{"formula": "a-In-Ga-O (cation ratio In:Ga = 2:1)", "case": "O atom (bonded to 3 In and 1 Ga at 1.94 to 2.51 Å), pristine, quenched model 1", "xc": "LAK on r2SCAN geometries", "remark": "such values missed their lab check; a learned potential made the glass", "NQCC C_Q for ¹⁷O [MHz]": -2.53}
{"formula": "V(O)H + H⁻ channel of DEA to gaseous V(O)H2", "xc": "CCSD(T)//ωB97X-D3(BJ)", "remark": "not checked against measurements; some of this molecule's thresholds have a large triples correction", "thermochemical onset at 0 K [eV]": 1.84}
{"formula": "clean monoclinic ZrO2(-111)", "case": "ordered monolayer of the thiol C12H10S (R-SH → RS* + H*, R = biphenyl-4-yl, H* on a surface anion)", "xc": "rev-vdW-DF2", "remark": "not checked against measurements; a small difference, which magnifies errors; at one density or more, protons moved, so the layer isn't quite the equation's product", "reaction energy per additional molecule as coverage goes from 2.25 to 4.51 nm⁻² (negative if favourable) [eV]": -1.0}
{"formula": "the reaction MoO(NH2)Cl4* → MoO(NH2)Cl3* + Cl* on Mo/N-terminated β-Mo2N(001)", "xc": "r2SCAN+rVV10//rev-vdW-DF2", "remark": "this method puts whole depositions too far uphill; may include the slab's own magnetism", "reaction energy relative to isolated adsorbed species, without coadsorbate interactions [eV]": -2.40}